Calculated properties

formula & symmetry & theory & Debye temperature from elastic wave velocities [K] \\
\hline
MgCdZnS$_{3}$ & P3m1, #156 & PBE & 286.1 \\
In$_{3}$Ga$_{2}$AlN$_{6}$ & Cm, #8 & GFN1-xTB (tight binding) & 348.3 \\